Simulation summary

compound; method; remark; result
WTeSe/PbFI vdW heterojunction; r2SCAN+rVV10 with HSE06 band edges; -; barrier height for electrons going from PbFI to WTeSe 0.293 eV
cubic FeRh(100) grown on tetragonal CaO2(001); r2SCAN+rVV10; -; "minimum interfacial distance 1.84 Å; interface dipole -1.64 eV"
LaOs2 on 3C-SiC(110); DFT-r2SCAN; -; areal energy density of the interface 1.40 J/m^2
cubic ScNi2(100) grown on tetragonal Mo2N(001); r2SCAN+rVV10; -; "work of separation per unit area 3.36 J/m^2; minimum interfacial distance 2.03 Å; contact potential difference Φ(ScNi2) − Φ(Mo2N) 0.61 eV"
TaTi in contact with Al2O3; r2SCAN with HSE06 band edges; "a learned potential made the glass; doubtful"; ΦBp 4.626 eV
orthorhombic Ti9Se2(010) grown on rhombohedral KPrTe2(10-14); r2SCAN+rVV10; this method failed a lab check: work of separation; work of separation per unit area 0.98 J/m^2
tetragonal BaTiO3(100) grown on orthorhombic PtGeSe(100); r2SCAN+rVV10; -; minimum interfacial distance 1.80 Å
ScAs–6H-SiC(0001) interface; r2SCAN with HSE06 band edges; this method failed its lab check; "ΦBn 1.01 eV; ΦBp 1.90 eV"
MoSSe monolayer (S side down) supported on ZrSiS; r2SCAN+rVV10; -; "unrelaxed interfacial cleavage energy 0.298 J/m^2; interfacial spacing 3.264 Å; contact work function 4.863 eV; vacuum level (VL) shift due to the added sheet -0.607 eV"
rhombohedral PdCoO2(0001) grown on tetragonal Ag2ZnSnS4(103); r2SCAN+rVV10; -; "minimum interfacial distance 2.27 Å; interface dipole -0.76 eV"
Mg2Er–6H-SiC(0001) interface; r2SCAN with HSE06 band edges; "this method failed its lab check; 4f levels left out"; "ΦBn 1.92 eV; ΦBp 0.99 eV"
largely disordered CdNb in contact with HfO2, with 7 O/nm² at the interface; r2SCAN with HSE06 band edges; "a learned potential made the glass; doubtful"; ΦBp 3.783 eV
hexagonal AlN(10-10) grown on cubic RuAl(100); r2SCAN+rVV10; "an idealized interface; this method failed its lab check"; "inverse interfacial capacitance density in the optical limit -2.1 m²/F; excess equivalent oxide thickness Δteq at fixed ionic positions -0.7 Å"
GaTe monolayer supported on TiN(110); r2SCAN+rVV10 with HSE06 band edges; this method failed a lab check: a barrier's change between two contacts, against spectra; "ΦBn 0.426 eV; ΦBp 1.697 eV"
P21/c HfO2(10-1) on P63/mmc BN(0001); r2SCAN+rVV10; -; "work of separation per unit area 0.45 J/m^2; minimum interfacial distance 1.54 Å; interface dipole -0.09 eV"
β-Al1.25Ga0.75O3/β-Al1.25In0.25Ga0.5O3 heterostructure grown on β-Al1.25In0.25Ga0.5O3(010); a dielectric-dependent hybrid + spin-orbit coupling; -; "barrier height for electrons going from β-Al1.25Ga0.75O3 to β-Al1.25In0.25Ga0.5O3 -0.587 eV; calculated band gap Eg of β-Al1.25Ga0.75O3 6.545 eV; calculated band gap Eg of β-Al1.25In0.25Ga0.5O3 6.031 eV"
Hf0.5Ti0.5O1.71N0.19/GaN; dielectric-dependent PBE0; a learned potential made the glass; calculated electronic band gap of the insulating layer 4.306 eV
Zn0.4375Mg0.5625S0.5625Te0.4375/Cd0.6875Mg0.3125S0.6875Se0.3125 heterostructure grown on InP(110); HSE06 + spin-orbit coupling; -; "barrier height for electrons going from Zn0.4375Mg0.5625S0.5625Te0.4375 to Cd0.6875Mg0.3125S0.6875Se0.3125 -0.833 eV; barrier height for holes going from Zn0.4375Mg0.5625S0.5625Te0.4375 to Cd0.6875Mg0.3125S0.6875Se0.3125 0.725 eV; calculated band gap Eg of Zn0.4375Mg0.5625S0.5625Te0.4375 2.464 eV; calculated band gap Eg of Cd0.6875Mg0.3125S0.6875Se0.3125 2.355 eV"
SiO2(amorphous)/HfO2(largely crystalline) with a layer of 50% Sr–50% Ti mixed oxide; r2SCAN with HSE06's opening; a learned potential made the glass; calculated slab Eg 4.408 eV
V2AlC–O-terminated diamond(100) interface; r2SCAN with HSE06 band edges; this method failed its lab check; "ΦBn 3.38 eV; ΦBp 1.92 eV"
Ag in the Ru matrix; DFT-r2SCAN; -; "composition dependence of the stacking fault energy ∂γ_SFE/∂c -42.247 mJ/m² per at.%; stacking fault energy of the pure metal 702.062 mJ/m²; volume change per solute atom 3.072 Å^3"
TaNi2Ga–SiGe(110) interface; r2SCAN with HSE06 band edges; this method failed its lab check; "ΦBn 0.64 eV; ΦBp 0.40 eV"
trigonal TiTe2(0001) grown on monoclinic Bi2O3(11-1); r2SCAN+rVV10; -; "minimum interfacial distance 3.37 Å; interface dipole 0.14 eV"
Ti3Pt5–diamond(110) interface; DFT-r2SCAN; -; areal energy density of the interface 3.96 J/m^2